Within HSE06 on r2SCAN+rVV10 geometries, B3 (zinc blende) Al₀.₇₅Sc₀.₂₅N containing 18.8 at.% substitutional Ca (cation-site basis) and 6.25% compensating V_N (N-site basis) (unstressed, disorder represented by a single Al₂₇Sc₁₂Ca₉N₄₅ quasirandom cell) (remark: not checked against measurements) is found to have a ΔE_VBM with respect to the wurtzite phase (aligned at anion sites) of -0.25 eV and a ΔEc relative to wurtzite (anion-aligned) of -0.49 eV.
the transformation of H₃PO₄ + SiH(OH)₂(OSiH₃) into P(O)(OH)₂(OSiH(OH)₂) + SiH₃(OH) with H2O as the solvent (solutes in molecular (undissociated) form, 1 M in pure water, implicit solvation only) was studied in DLPNO-CCSD(T)/CBS//B3LYP-D4 plus ωB97M-V/SMD solvation (remark: checked against only a few measurements), where its ΔG at 25 °C equals 12.0 kJ/mol.
the acid–base equilibrium [Pd(C₆H₅N₃)(H₂O)₃]²⁺ ⇌ H⁺ + [Pd(C₆H₄N₃)(H₂O)₃]⁺ in aqueous medium (ligand, in any protonation state: benzotriazole) was studied in ωB97M-V/SMD//B3LYP-D4 with no outer waters and a literature proton hydration energy (remark: this method missed its lab check; the method's mean absolute error on like measurements is 4.1 log units), where its −log₁₀ Ka (T = 25 °C) equals -1.2 and its ΔrG° at 25 °C equals -6.9 kJ/mol.
Within r2SCAN-D4/SMD//B3LYP-D4 with 12 explicit outer waters, the acid dissociation [VO(O₂)₂(H₂O)]⁻ ⇌ [VO(O₂)₂(OH)]²⁻ + H⁺ in aqueous solution (ligand, in any protonation state: peroxide) (remark: the same calculation in ωB97M-V/SMD missed its lab check; the method's mean absolute error on like measurements is 2.6 log units) is found to have a −log₁₀ Ka (T = 25 °C) of 8.0.
Within transition-state theory on optB88-vdW//r2SCAN+rVV10, H2 adsorbed on a full inhibitor layer of HCOOH (bound by HCOOH → CHO2* + ½ H2; 7.6 per nm²) on bare (0001) face of ruthenium (supercell area 1.57 nm², p_gas = 10 Pa) (remark: r2SCAN+rVV10 missed its lab check on layers' densities and losses) is found to have a log10 of the equilibrium fractional coverage of the molecular (non-dissociated) precursor state at 250 °C, ignoring its reactions of -9.4.
An In atom (bonded to 6 O; 3.98 Å from the defect) at interstitial H (charge -1; as H on metal; nearest metals In at 1.9 Å, In at 1.9 Å, In at 2.9 Å, Zn at 3.3 Å and Ga at 3.4 Å) in amorphous In-Ga-Zn-O (In:Ga:Zn = 2:1:1) was studied in HSE06 on r2SCAN geometries (remark: such values missed their lab check, which had only other elements; a learned potential made the glass; usually not the lowest form at this charge), where its ¹¹⁵In NQCC (C_Q) equals 177 MHz.
Within harmonic transition-state theory on optB88-vdW//rev-vdW-DF2, the surface reaction of acac ligands with adsorbed NH₃ to adsorbed Hacac and NH₂ on Cu(111) (Hacac: acetylacetone (enol), acac: acetylacetonate) (remark: the same calculation in rev-vdW-DF2 missed its lab check on barriers) is found to have a 300 °C reverse rate constant per site at unit coverages, log10(k/s⁻¹) of 10.1.
Within ωB97M-V//ωB97X-D3(BJ), dissociative ionization of gaseous GeH₂(OH₂) by electron impact to give GeH₂ + H₂O⁺ + 2 e⁻ (remark: not checked against measurements) is found to have a 0 K thermochemical limit for the reaction of 12.96 eV.
The reaction Si2H6(g) → Si2H5* + H* (dissociative adsorption) at the two atoms of one dimer (bare Si and bare Si) on clean Si₀.₅Ge₀.₅(001) surface with (2×1) periodicity (surface cell area 2.46 nm²) was studied in r2SCAN+rVV10 (remark: this method missed its lab check on barriers; one random arrangement of the alloy), where its transition-state energy relative to the adsorbed state equals 0.27 eV, its ΔE‡ measured from the infinitely separated reactants equals -0.38 eV, its reverse activation energy equals 2.06 eV and its energetic span of the reaction path (largest rise from any state to a later one) equals 0.27 eV.
Within a collision-limit estimate on PBE0-D3(BJ) with Lindemann falloff, the gas-phase reaction MoO2F2 → MoOF2 + O (remark: not checked against measurements) is found to have a log10 of the upper-bound rate coefficient in s⁻¹ (300 °C, 100 Pa N₂ buffer gas) of -37.3.
CaCu5-type Cu₅La (orientation-averaged, single crystal, diffuse surface scattering (p = 0)) was studied in RPBE + a Boltzmann size-effect model (remark: not checked against measurements; its bulk resistivity comes from a calculation that missed its lab check), where its ρ(295 K) of a square wire, w = h = 5 nm equals 53.5 uOhm cm, its ρ(295 K) of a square wire, w = h = 10 nm equals 40.5 uOhm cm, its ρ(295 K) of a square wire, w = h = 20 nm equals 34.0 uOhm cm and its ρ(295 K) of a square wire, w = h = 50 nm equals 30.3 uOhm cm.
Within HSE06+rVV10 on r2SCAN+rVV10 geometries, isolated Mn atom on substrate-free 1T-SnS₂ single layer with a cross-layer S vacancy pair on nearest-neighbour top and bottom sites (adatom at its adsorption site, supercell with 46 sheet atoms) is found to have an energy of the highest occupied state referenced to the atom-side vacuum level of -6.34 eV and a lowest unoccupied level relative to vacuum on the atom side of -4.99 eV.
Within r2SCAN-D4/SMD//B3LYP-D4, the aqueous cleavage of the Si-O bond of Si(OH)2F-OSiH3 (a cluster model of SiO2) by water (helped by H2SO4) (3 further explicit waters, etchant at 1 mol/L, its parts already together, an alternative to the lowest path found, associative path) (remark: this method missed its lab check) is found to have a Gibbs free energy barrier at 25 °C (largest rise from the reactants or any preceding minimum) of 62.1 kJ/mol.
A Zn atom (with a share of the trapped electrons; neighbours O at 2.03, 2.03 and 2.30 Å; nearest metal Ga at 2.55 Å; 5.51 Å from the defect) at interstitial H (charge -1; as a hydroxyl; nearest metals Zn at 2.5 Å, Zn at 2.5 Å, Ga at 2.7 Å, In at 2.9 Å and Ga at 3.0 Å) in amorphous InGaZnO₄ was studied in LAK on r2SCAN geometries (remark: such values missed their lab check; a learned potential made the glass; it may ionize in a larger cell; metals trap two of the electrons, and in HSE06 such forms are almost never as stable as charge +1; the sign means little, as η is near 1), where its ⁶⁷Zn quadrupole coupling C_Q (eQV_zz/h) equals -18.7 MHz and its asymmetry parameter of the nuclear quadrupole interaction equals 0.91.
A C atom (in C7H13HfN2; bonded to 3 H and N; one of 2 alike) of the adsorbed product of the step O-Hf(C5H5)(NMe2)2* + NH3 → O-Hf(C5H5)(NH2)(NMe2)* + HNMe2 (earlier: HfCp(NMe2)3 binds at O-H and loses NMe2 as HNMe2) on OH-terminated α-cristobalite SiO₂(101) bearing 4.9 single Si–OH groups per square nanometer (at a coverage of 0.61/nm²) was studied in PBEsol ΔSCF on r2SCAN+rVV10 geometries (remark: its lab check passed, but had no case like this; the product may have lower forms), where its C 1s BE (vs. E_vac of the adsorbate-free surface, one-point calibration to experiment) equals 291.16 eV.
Within PBE0-D3(BJ)//ωB97X-D3(BJ), the reactant complex of the gas-phase reaction Al(CH3CH(CH3)O)(CH3)2 + SiF(OH)(OSiH3)2 → Al(OSiF(OSiH3)2)(CH3CH(CH3)O)(CH3) + CH4 (singlet; second reactant: a molecular model of a silanol beside a fluoride; surface modeled: silica) (remark: not checked against measurements) is found to have an enthalpy at 298 K with respect to the infinitely separated reactants of -88.4 kJ/mol.
the gas-phase abstraction TaCl5 + CH3 → TaCl4 + CH3Cl was studied in ωB97M-V//ωB97X-D3(BJ), where its κ_Eckart (highest TS, 100 °C) equals 1.3, its κ_Eckart (highest TS, 200 °C) equals 1.2, its κ_Eckart (highest TS, 300 °C) equals 1.1 and its κ_Eckart (highest TS, 400 °C) equals 1.1.
Within r2SCAN, an O atom (bonded to 2 In and 2 Zn; 3.07 Å from the defect) at an O vacancy (charge 0; the missing O was bonded to 3 In; nearest metals In at 2.0 Å, Zn at 2.2 Å, In at 2.4 Å, In at 2.5 Å and In at 2.9 Å) in amorphous In-Ga-Zn-O (In:Ga:Zn = 5:1:3) (remark: not checked against measurements; a learned potential made the glass; the structure isn't a minimum in HSE06; it may ionize in a larger cell; with the core hole its sign may differ) is found to have a ΔEB(O 1s, initial state) with respect to the pristine-film O average of -0.10 eV and a defect-induced initial-state shift in the O 1s binding energy of the same atom of -0.14 eV.
Within scalar-relativistic LDA, the isolated neutral P–Se diatomic system (lowest state found, head-on (180° c.m. scattering), c.m. energies) (remark: not checked against measurements) is found to have a distance of closest approach at 1000 eV of 0.504 angstrom and a distance of closest approach at 3000 eV of 0.3316 angstrom.
Si on Ti's site in rutile TiO2 [P42/mnm] (with the pure elements as reservoirs) was studied in r2SCAN with HSE06 band edges (remark: not checked against measurements), where its defect formation energy with EF halfway between the VBM and CBM equals 1.95 eV and its most stable charge state with the Fermi level at midgap equals 0.00 e.
Within LDA, a (111) superlattice of rock-salt MgO and BeO (5 and 1 cation planes in turn, stress-free, space group C2/m, pseudocubic axes a ≤ b ≤ c, single domain at 0 K and fixed strain) (remark: not checked against measurements; r2SCAN+rVV10 misses the rise in permittivity seen in real (Be,Mg)O films) is found to have a mean static relative permittivity of 9.45, a static εr normal to the layers of 8.72, a static dielectric constant along a of 8.88, a static κ along the b axis of 8.99 and a static εr along c of 10.5.
MoO2Cl2 adsorbed on a full inhibitor layer of aniline (bound by aniline → C6H6N* + ½ H2; 2.0 per nm²) on bare W(110) (1.48 nm² cell) was studied in transition-state theory on rev-vdW-DF2//r2SCAN+rVV10 (remark: not checked against measurements; with estimated vibrations), where its Arrhenius desorption activation energy of the intact molecule at 400 °C equals 3.87 eV, its log10(k_des/s⁻¹) for molecular desorption at 250 °C equals -19.3, its log10(k_des/s⁻¹) for molecular desorption at 400 °C equals -11.0 and its log10(k_des/s⁻¹) for molecular desorption at 550 °C equals -5.7.
Within transition-state theory on ωB97M-V//PBE0-D3(BJ), the gas-phase reaction Ti(MeCp)Et3 → Ti(MeCp)HEt2 + C2H4 (remark: not checked against measurements) is found to have a log10 of the high-pressure-limit rate constant in s⁻¹ at 200 °C of -1.8, a log10 of the high-pressure-limit rate constant in s⁻¹ at 300 °C of 0.7 and a log10 of the high-pressure-limit rate constant in s⁻¹ at 400 °C of 2.5.
The removal of one surface atom as ZrF4(g) on fluorinated monoclinic ZrO₂ (001) surface with 7.5 F in bridging sites per nm², after 5.6 HF per nm² adsorbed (surface unit cell of 1.07 nm²) was studied in RPBE//r2SCAN+rVV10 (remark: not checked against measurements; a rebuilt layer, which a real surface needn't reach; an upper bound), where its ΔE_removal at the most favorable site found, with any ligands drawn from the surface equals 0.71 eV.